PBEsol run on NbO4V (P21/c) finished: magnetic moment = 0.33 μB/atom